Computed values

formula, system, method, remark, result
amorphous 2:1:2 indium-gallium-zinc oxide, "O atom (bonded to 3 In and 1 Ga; 2.74 Å from the defect) at interstitial H (charge -1; as H on metal; nearest metals In at 1.8 Å, In at 2.0 Å, In at 3.0 Å, Ga at 3.0 Å and Zn at 3.2 Å)", r2SCAN, such values missed their lab check; a learned potential made the glass; usually not the lowest form at this charge, ¹⁷O quadrupole coupling C_Q (eQV_zz/h) -2.57 MHz; electric-field-gradient (EFG) asymmetry η 0.84
"TiO₂:Sn (α-PbO₂ structure, 2 Sn_Ti in the 8-f.u. cell)", "one quasi-random realization, no residual stress", r2SCAN+rVV10, this method missed its lab check; these methods wrongly put other TiO2 phases below rutile; the α-PbO2-type cell's phonons weren't tested, energy relative to rutile -38.6 meV per formula unit
amorphous InGaZnO4 (cooled at 270 K/ps), "Ga atom (bonded to 4 O; 3.28 Å from the defect) at an O vacancy holding one H (charge -1; as H on metal; the missing O was bonded to 1 In, 1 Ga and 1 Zn; nearest metals Zn at 1.5 Å, Ga at 2.0 Å, In at 2.8 Å, In at 3.2 Å and Ga at 3.3 Å)", r2SCAN, "such values missed their lab check; a learned potential made the glass; it may ionize in a larger cell; metals trap two of the electrons, and in HSE06 such forms are almost never as stable as charge +1", ⁷¹Ga C_Q -22.5 MHz; electric-field-gradient (EFG) asymmetry η 0.74
gaseous MoO(Me-amd)⁻, "triplet, anion of: (N,N'-dimethylacetamidinato)oxomolybdenum", ωB97M-V//ωB97X-D3(BJ), a ground state's spin is unsure, electronic energy difference E(quintet) − E(triplet) 0.30 eV
"GaAs (001) (beta2(2x4) reconstruction, otherwise clean)", "reaction C2H5* → C2H5(g) (desorption of a radical) at a surface Ga atom at the trench's edge, one As neighbor left uncapped, A_cell = 2.55 nm²", r2SCAN+rVV10, not checked against measurements, E_des 1.44 eV
the gas-phase oxidative addition W(CO)5 + CH4 → WH(CH3)(CO)5, -, ωB97X-D3(BJ), -, product C-H distance for the bond that was broken 3.84 angstrom; BO_Mayer(C–H) of the broken bond in the product 0.00; length of the newly formed W–C bond in the product 2.30 angstrom; W–C Mayer bond order in the product (new bond) 0.87; length of the newly formed W–H bond in the product 1.74 angstrom; W–H Mayer bond order in the product (new bond) 0.69
unmodified molybdenum (110), "ordered monolayer of the thiol C10H5F17S (R-SH → RS* + ½ H2, R = 1H,1H,2H,2H-perfluorodecyl), 1-molecule cell, 2.38 molecules/nm²", r2SCAN+rVV10 on rev-vdW-DF2 geometries, not checked against measurements, "average reaction energy per adsorbate (uncoated surface and gas as reference, negative = favourable) -3.48 eV; bare-substrate work function 4.76 eV"
Al on Ga's site with added F near the interface of amorphous Al2O3 on amorphous InGaZnO4, 6.3 Å into the amorphous InGaZnO4 from interface 1, HSE06, one site in one model, "net spin magnetic moment in charge state 0 1 μ_B; maximum Hirshfeld spin moment on a single atom (O), charge state 0 0.49 μ_B"
"Hf(OMe)4 adsorbed on amorphous Si2N2O with 1.7 NH2, 3.4 OH and 3.4 NH per nm²", "coverage 0.85 per nm², intact", r2SCAN+rVV10, "one small patch, and a learned potential made the glass; the surface is metastable, as it has a lower form", "surface deformation energy 0.41 eV; distortion energy of the adsorbate, E_dist,ads 0.80 eV; E_int between the deformed adsorbate and surface -2.77 eV; nonlocal dispersion component of E_ads -0.57 eV"
gaseous TiCl4, 10 Pa in 100 Pa N₂, unimolecular rate theory on ωB97M(2)//PBE0-D3(BJ), the same calculation in ωB97M-V missed its lab check on main-group rates, log10 of the upper limit to the total single-step unimolecular decomposition rate in s⁻¹ at 100 °C -35.6; log10 of the upper limit to the total single-step unimolecular decomposition rate in s⁻¹ at 200 °C -24.8; log10 of the upper limit to the total single-step unimolecular decomposition rate in s⁻¹ at 300 °C -17.9; log10 of the upper limit to the total single-step unimolecular decomposition rate in s⁻¹ at 400 °C -13.2
amorphous 4:2:3 indium-gallium-zinc oxide, "O atom (bonded to 1 In, 2 Ga and 1 Zn at 1.89 to 2.37 Å), pristine, quenched model 6", r2SCAN with semicore states, such values missed their lab check; a learned potential made the glass, ¹⁷O quadrupole coupling C_Q (eQV_zz/h) -3.35 MHz
amorphous SiO2 with 4.1 OH per nm², "reaction [C2H3O2]* + Hf(OiPr)4 → OiPr* + [C2H3O2]Hf(OiPr)3 (Hf(OiPr)4 = tetraisopropoxohafnium) at a full inhibitor layer of acetic acid (bound by AcOH + OH* → C2H3O2* + H2O; 3.4 per nm²), less one molecule per cell,, 1.45 nm² cell, gas at 10 Pa", transition-state theory on ωB97M-V//r2SCAN+rVV10, not checked against measurements; an unconfirmed saddle; one patch of a glass that a learned potential made; the slab has a lower form; with estimated vibrations, base-10 logarithm of the unimolecular rate constant from the adsorbed state in s⁻¹ at 250 °C 3.5
amorphous TiO₂ with 4.1 OH/nm², "MoO2Cl2 adsorbed on a full inhibitor layer of (dimethylamino)trimethylsilane (bound by SiMe3(NMe2) + H* → SiC3H9* + C2H7N; 3.4 per nm²), 1.46 nm² periodic slab, gas held at 10 Pa", transition-state theory on optB88-vdW//r2SCAN+rVV10, not checked against measurements; one patch of a glass that a learned potential made; with estimated vibrations, "log10 θ_mol,eq (fractional, non-reactive) at 400 °C -8.8"
bare W(110) slab, "SiH3(NSi2H6) adsorbed on a full inhibitor layer of (dimethylamino)trimethylsilane (bound by SiMe3(NMe2) → SiC5H14N* + ½ H2; 2.0 per nm²), less one molecule per cell,, 1.48 nm² periodic slab, gas held at 10 Pa", transition-state theory on r2SCAN+rVV10, not checked against measurements; with estimated vibrations, "log10 θ_mol,eq (fractional, non-reactive) at 250 °C 0.0"
wurtzite Ga0.75Sc0.25N with Al on 33.3% of the cation sites, "stress-free, one quasi-random Ga20Al16Sc12N48 cell", r2SCAN+rVV10, -, Ga effective coordination number 4.0; average length of bonds to Ga 1.955 angstrom; Al effective coordination number 4.0; average length of bonds to Al 1.903 angstrom; Sc effective coordination number 4.0; average length of bonds to Sc 2.074 angstrom
"hydroxylated α-Al2O3(0001), with 15.3 bridging OH per nm²", "surface O atom (bonded to H and 2 Al, and to Sn of the adsorbate; donating 2 H bonds to O; 0.1 Å above the adsorbate-free surface's top heavy atom) beside intact adsorbed Sn(OMe)4, coverage 0.73 per nm²", r2SCAN on r2SCAN+rVV10 geometries, -, Bader atomic charge q(O) in the electronic ground state -1.43 e; q_Bader(O) with the core hole (hole charge included) -0.94 e